With HSE06 ΔSCF on r²SCAN geometries, we obtain for Ta on Si's site in zinc-blende SiGe [F-43m] (an ordered alloy, charge +1, atom: Ge with 3 Si at 2.46 to 3.11 Å, 1 Ta at 2.64 Å and 1 Ge at 2.75 Å, 1.7 Å from the defect) (remark: such values missed their lab check; one k-point can split like atoms by about 0.3 eV) a core-level Ge 2p binding-energy shift (relative to the perfect crystal) of -0.02 eV. Calculations on the etch step (*O)2SiF2 + HCl(g) → (*O)SiClF2 + *OH (HCl breaking the Si-O back bond; once the site has reacted with 1 HF) on amorphous SiO$_2$ surface bearing 4.1 OH per square nanometre (initial first coordination shell of one Si: F at 1.57, 1.57 Å and O at 1.61, 1.61 Å, in-plane cell area 1.45 nm²) with RPBE//r²SCAN+rVV10 (remark: not checked against measurements; one patch of a glass that a learned potential made; one site of one small amorphous model; the surface is metastable, as it has a lower form) yield an adsorption energy before reaction (negative if bound) of -0.10 eV, a reaction energy (from the separated reactants to the product) of 0.05 eV and a reaction energy (from the separated reactants to the product, at the best site found) of -0.13 eV. Calculations on an isolated pair of neutral Al and Zn atoms (lowest electronic state found, relative to the separate atoms) with scalar-relativistic Hartree-Fock (remark: not checked against measurements) yield an interaction energy (1.8 Å apart) of 3.799 eV, an interaction energy (2 Å apart) of 1.964 eV, an interaction energy (2.2 Å apart) of 0.947 eV and an interaction energy (2.4 Å apart) of 0.437 eV. Calculations on the dissociative attachment process e + AlBrI$_2$ → I⁻ + AlBrI in the gas phase with CCSD(T)//ωB97X-D3(BJ) (remark: not checked against measurements) yield a thermochemical threshold energy at 0 K of 0.40 eV. With r²SCAN-D4//ωB97X-D3(BJ), we obtain for the reactant complex of the gas-phase reaction HfCl4 + Si(NH2)(OSiH3)3 → Hf(NH2)Cl3 + SiCl(OSiH3)3 (singlet; second reactant: a molecular model of an amino group on oxide; surface modeled: silicon oxynitride) (remark: not checked against measurements) an enthalpy at 298 K relative to the separated reactants of -108.5 kJ/mol. Calculations on V_O with added F near the a-HfO$_2$/a-In$_2$O$_3$ interface (within non-crystalline In$_2$O$_3$, 6.5 Å from interface no. 1) with r2SCAN meta-GGA (remark: one site in one model; a lower structure may be missing; not checked against measurements) yield a passivation reaction energy (negative if exothermic) exchanging atoms with F2 molecules (Fermi level at mid-gap of amorphous In2O3) of -3.98 eV and a passivation reaction energy (negative if exothermic) from HF, releasing 1/2 H2 (Fermi level at mid-gap of amorphous In2O3) of -1.16 eV. With harmonic transition-state theory on rev-vdW-DF2, we obtain for the reaction Ru(CH2CHCHCH2)(PhEt)* → Ru(CH2CHCHCH)(PhEt)* + H* on Ru(10-11) (PhEt: ethylbenzene) (remark: this method missed its lab check on barriers; the barrier may be far too high, as the path may not begin at the reactant's lowest pose) a log10 of the forward rate constant in s⁻¹ (200 °C) of 5.7, a log10 of the forward rate constant in s⁻¹ (300 °C) of 7.1, a log10 of the forward rate constant in s⁻¹ (400 °C) of 8.2, a log10 of the backward rate constant in s⁻¹ (300 °C, per site at unit coverages) of 5.8 and a log10 of the reaction probability per collision from the gas (300 °C) of 0.0. Calculations on Ca-doped SrHfO$_3$ perovskite (2 Ca replacing Sr per 8 f.u.) (single-domain crystal at 0 K modeled by one zero-stress SQS, strain held fixed, space group P21/m, pseudocubic lattice constants a ≤ b ≤ c) with DFT (PBEsol) (remark: not checked against measurements) yield a permittivity between fields of ±1 MV/cm (along a) of 33.6, a polarization induced by 1 MV/cm (along a) of 2.89 μC/cm² and an energy density stored at 1 MV/cm (along a) of 1.44 J/cm³. Calculations on 3L WSe$_2$ (AbA/CaC/AcA) (stacking order: bottom → top, anions: uppercase) with HSE06-D3(BJ) on r²SCAN+rVV10 geometries (remark: not checked against measurements) yield an electrostatic potential step (vacuum above minus below) of 44.7 mV and an out-of-plane 2D polarization (positive upward) of 0.396 pC/m. Calculations on a Zn atom (bonded to 4 O; 3.34 Å from the defect) at an O vacancy holding two H (charge 0; as two H on metals; the missing O was bonded to 2 In and 2 Zn; nearest metals Zn at 2.0 Å, In at 2.1 Å, In at 2.2 Å, Zn at 2.5 Å and Zn at 3.4 Å) in amorphous In-Ga-Zn oxide (In:Ga:Zn = 2:1:1) with HSE06 on r²SCAN geometries (remark: such values missed their lab check; a learned potential made the glass) yield a quadrupole coupling C_Q of ⁶⁷Zn of -21.4 MHz. Calculations on interstitial Cr at the perfect screw dislocation in Si [Fd-3m] (Burgers vector 1/2⟨110⟩, line along ⟨110⟩, core structure: glide set, reconstructed with a double period, one defect per 15.4 Å of line) with HSE06 on r²SCAN geometries (remark: the same calculation in r2SCAN missed its lab check; the clean core has a lower form, which was corrected for) yield a binding energy to the dislocation (positive if they attract, charge +1) of 0.78 eV. With rev-vdW-DF2//r²SCAN+rVV10, we obtain for the reaction N(g) → N(surface) on molybdenum (110) surface, bare before adsorption, with 7.2 × 10¹⁴ N atoms/cm² adsorbed (0.84 nm^2 surface supercell) (remark: r2SCAN+rVV10 missed its lab check) a mean reaction energy (from zero up to this coverage) of -6.92 eV. With r2SCAN meta-GGA, we obtain for an O atom (bonded to 2 In and 1 Ga; 3.64 Å from the defect) at interstitial H (charge +1; as a hydroxyl; nearest metals Zn at 2.2 Å, Zn at 2.5 Å, In at 2.6 Å, In at 2.7 Å and Ga at 2.9 Å) in a-InGaZnO (In:Ga:Zn = 5:1:6) (remark: not checked against measurements; a learned potential made the glass; without the cell's charged background, about 0.2 eV higher per unit of positive charge; with the core hole its sign may differ) an initial-state O 1s binding-energy shift (relative to its element's mean in the defect-free film) of -0.28 eV and an initial-state O 1s binding-energy shift (relative to the same atom without the defect) of 0.08 eV. Calculations on the gas-phase dissociative ionization e⁻ + SH(NEtMe) → S(NEtMe) + H⁺ + 2 e⁻ with r²SCAN-D4//ωB97X-D3(BJ) (remark: not checked against measurements) yield a thermochemical threshold energy at 0 K of 16.37 eV. With PBE0-D3(BJ), we obtain for the gas-phase reaction Cr(CO)5(NH3) → Cr(CO)5 + NH3 a Cr-N distance to the leaving ligand in the reactant of 2.197 Å, a total Wiberg-Mayer bond order to the leaving ligand of 0.29, a relaxed force constant of the bond that breaks of 106 N/m, a Bader charge on the leaving ligand in the reactant of 0.12 e and an electronic dissociation energy to unrelaxed fragments of 132 kJ/mol. With harmonic transition-state theory on RPBE//rev-vdW-DF2, we obtain for NH$_2$* → NH* + H* on the Si-terminated NiSi$_2$(111) surface a log10 of the forward rate constant in s⁻¹ (200 °C) of -5.3, a log10 of the forward rate constant in s⁻¹ (300 °C) of -2.3, a log10 of the forward rate constant in s⁻¹ (400 °C) of -0.1 and a log10 of the backward rate constant in s⁻¹ (300 °C, per site at unit coverages) of 6.9. With CCSD(T)//ωB97X-D3(BJ), we obtain for the gas-phase dissociative electron attachment e⁻ + AlMe2(NH3) → AlMe2⁻ + NH3 (remark: not checked against measurements) a thermochemical threshold energy at 0 K of -0.11 eV. With optB86b-vdW on r²SCAN geometries, we obtain for Cu on C's site in HfC [Fm-3m] (remark: not checked against measurements) a solution energy (against bulk Cu and diamond) of 3.37 eV. Calculations on *SiClI$_2$ → *SiClI + *I on the Co/Si-terminated CoSi(100) facet with rev-vdW-DF2 yield a Si-I distance in the transition state (breaking bond) of 4.30 Å, a magnitude of the transition state's imaginary frequency (rigid slab) of 17 cm-1, a net Bader charge on the adsorbate in the transition state of -0.14 e and a zero-point correction to the forward barrier of 0.00 eV. Calculations on substitutional Zn on the Mo site in freestanding 2H-MoS$_2$ monolayer with HSE06 hybrid DFT (remark: such sites, shapes and spins missed their lab check) yield a Bader charge of the Zn atom (charge -1) of 0.99 e, a distance from the Zn atom to its nearest neighbour, S (charge -2) of 2.48 Å and a Bader charge of the Zn atom (charge -2) of 1.02 e. Calculations on Ge hopping between interstitial positions in cubic diamond (C) (path: the lowest for long-range travel, charge 0) with DFT (PBEsol) (remark: a change of spin could lower the barrier) yield a migration barrier of 7.27 eV. With DFT-LDA, we obtain for an anatase cell of 8 TiO$_2$ units with 1 of its oxygen atoms replaced by sulfur (stress-free, space group Cm, the ideal anatase cell's axes a ≤ b, single domain at 0 K and fixed strain) (remark: the same calculation in r2SCAN+rVV10 missed its lab check; a very soft mode makes the permittivity uncertain along one axis; functionals give different space groups; the cell is polar, so this may be a frozen ferroelectric's response) a mean static permittivity of 82.1, a static permittivity along a of 39.7, a static permittivity along b of 178 and a static permittivity along c of 28.1. Calculations on the reaction Ir(C2H4)2Cp(g) + 125/12 O2(g) → Ir(s) + 9 CO2(g) + 11/3 H2(g) + 17/6 H2O(g) with RPBE//rev-vdW-DF2 (remark: this method missed its lab check, putting depositions too far uphill) yield an electronic reaction energy of -42.70 eV, a reaction free energy with each gas at 1 bar (200 °C) of -45.17 eV, a reaction free energy with each gas at 1 bar (300 °C) of -45.61 eV and a reaction free energy with each gas at 1 bar (400 °C) of -46.07 eV. Calculations on antipolar orthorhombic (Pbca) ZrO2 with Mg on 3.12% of the cation sites and compensating vacancies on 1.56% of the O sites (clamped to the polar phase's (111) plane at +3% biaxial strain, in its own lowest orientation, one quasi-random Zr31MgO63 cell) with r2SCAN meta-GGA (remark: not checked against measurements) yield a shortest edge of the pseudocubic cell of 5.126 Å, a middle edge of the pseudocubic cell of 5.159 Å and a longest edge of the pseudocubic cell of 5.341 Å. With r2SCAN meta-GGA, we obtain for a vacant Hf site next to W replacing Hf (Va$_{Hf}$–W$_{Hf}$) in baddeleyite-type HfO$_2$ (q = -2) (remark: such values missed their lab check) an initial-state O 1s binding-energy shift from the perfect crystal (one atom 3.2 Å from the defect's centre, the lower in value of 2 sorts there) of -1.00 eV, an initial-state O 1s binding-energy shift from the perfect crystal (one atom 3.2 Å from the defect's centre, the higher in value of 2 sorts there) of -0.27 eV, an initial-state O 1s binding-energy shift from the perfect crystal (one atom 3.4 Å from the defect's centre) of -0.16 eV, an initial-state O 1s binding-energy shift from the perfect crystal (one atom 3.5 Å from the defect's centre) of -1.17 eV, an initial-state O 1s binding-energy shift from the perfect crystal (one atom 3.8 Å from the defect's centre) of -0.06 eV and an initial-state O 1s binding-energy shift from the perfect crystal (one atom 4.0 Å from the defect's centre) of -1.16 eV. With rev-vdW-DF2//r²SCAN+rVV10, we obtain for WCl$_5$ on clean α-Al$_2$O$_3$(0001) (molecular adsorption, coverage 0.73 nm⁻²) (remark: not checked against measurements; at best metastable, as a reacted form is lower in r2SCAN+rVV10; a bond of the surface opens) an adsorption energy (negative if bound) of -2.93 eV. Calculations on vapor-phase HI addition to MoOCl$_4$ producing Mo(OH)Cl$_4$I with transition-state theory with Eckart tunneling on PW6B95-D3(BJ)//ωB97X-D3(BJ) (remark: not checked against measurements; may be far slower at low pressure) yield a log10 of the rate constant in cm³ molecule⁻¹ s⁻¹ (100 °C, high-pressure limit) of -27.2, a log10 of the rate constant in cm³ molecule⁻¹ s⁻¹ (200 °C, high-pressure limit) of -24.4, a log10 of the rate constant in cm³ molecule⁻¹ s⁻¹ (300 °C, high-pressure limit) of -22.5 and a log10 of the rate constant in cm³ molecule⁻¹ s⁻¹ (400 °C, high-pressure limit) of -21.1. With r²SCAN with HSE06 band edges, we obtain for interstitial Cr (Cr$_{i}$) in ceria (CeO$_2$) (remark: a lower state may be missing; less sure for a partly filled d or f shell; r2SCAN misplaces the host's 4f levels; the host's gap may be too narrow) a transition level above valence band (+3/+2) of 2.37 eV and a transition level below conduction band (+3/+2) of 1.26 eV. Calculations on dissociative electron ionisation of an isolated MoSCl molecule giving neutral MoS, Cl⁺ and 2 outgoing electrons with PBE0-D3(BJ)//ωB97X-D3(BJ) (remark: not checked against measurements) yield a thermochemical threshold energy at 0 K of 17.35 eV. With r²SCAN+rVV10, we obtain for HfO$_2$ in the orthorhombic Pbcn structure with 3.12% In and 3.12% Nb substitution on the cation sublattice (relaxed lattice parameters and positions (zero stress), one Hf$_{30}$InNbO$_{64}$ SQS, no configurational averaging) an effective coordination number of O of 2.9 and a mean bond length of O of 2.078 Å. With ωB97M-V//ωB97X-D3(BJ), we obtain for gaseous TaBr2⁻ (anion of: tantalum dibromide) (remark: a ground state's spin is unsure) a ground-state spin multiplicity of 3. With r²SCAN+rVV10, we obtain for wurtzite GaN doped with 16.7% Gd on the cation sites (relaxed lattice parameters and positions (zero stress), one Ga$_{40}$Gd$_8$N$_{48}$ SQS, no configurational averaging) (remark: not checked against measurements) a longitudinal sound speed along c at open circuit of 6.75 km/s.